Computed values

HSE06-D3(BJ)//r²SCAN+rVV10 with a CCSD(T) cluster correction gives the etch step (*O)Si(OH)3 + H2O(g) → *OH + Si(OH)4(g) (H2O breaking the last Si-O back bond, with a neighbouring group of the surface as the proton's relay; once the site has reacted with 2 H2O) on OH-functionalized amorphous SiO2 at 4.1 OH/nm² (initial d(Si-O) = 1.62, 1.63, 1.63, 1.63 Å at the reacting Si, 1.63 Å bond broken, cell area 1.45 nm²) (remark: r2SCAN+rVV10 missed its lab check on barriers; one patch of a glass that a learned potential made; one site of one small amorphous model; the surface is metastable, as it has a lower form) a ΔE‡ relative to the adsorbed reactants of 1.90 eV, a transition state energy E_TS referenced to the free reactants of 1.22 eV and an E_a,rev (from adsorbed products) of 1.31 eV. rev-vdW-DF2//r²SCAN+rVV10 gives the reaction Cl* + Ge2H6 → H* + GeH2(GeH3)Cl on Si(100)-(2×1):Cl with one Cl per dimer atom (simulation cell cross-section 1.18 nm²) (remark: r2SCAN+rVV10 missed its lab check on barriers) a transition-state energy relative to the adsorbed state of 1.42 eV and a ΔE_TS (vs. separated reactants) of 1.19 eV. rev-vdW-DF2//r²SCAN+rVV10 predicts that the reaction Ru(CO)3(tmm·H)* + H2 → RuH(CO)3* + tmm·H2 on β-Si3N4(0001) with 6.0 OH and 6.0 NH per nm², carrying the product of O-H* + Ru(tmm)(CO)3 → O-Ru(CO)3(tmm·H)* (1.50 nm² cell) (remark: not checked against measurements; the slab has a lower form) has a transition-state energy relative to the adsorbed state of 1.25 eV, a ΔE_TS (vs. separated reactants) of 1.18 eV, a ΔE, separated reactants → adsorbed products of -0.67 eV, an overall energy change of reaction from isolated reactants to isolated products of 0.53 eV and a gaseous product desorption energy of 1.20 eV.